Simulation summary

* atomic H adsorbed on Si-terminated MnP-type RhSi(011) (axes b < a < c) precovered with 8.8 I per nm², 1.58 nm² cell: rev-vdW-DF2 shortest bond from adsorbate H to surface Rh 1.70 Å